Compound; System; Functional; Remark; Isotropic ²⁹Si hyperfine coupling a [MHz]; Axial ²⁹Si hyperfine coupling b (A∥ = a + 2b) [MHz]
silicon-I; gold–hydrogen complex (Au(Si)–H(i)), charge +1, spin 1/2, about C1 symmetry, nucleus: Si with 4 Si at 2.35 to 2.36 Å, 3.8 Å from the atom with the most spin; DD-PBE0 on HSE06 geometries; the isotropic part lacks core polarization; -15.8; -4.56